DFT results

r2SCAN+rVV10 predicts that B2BaO4 in Aea2, no. 41 has a formation enthalpy of -2.91 eV/atom.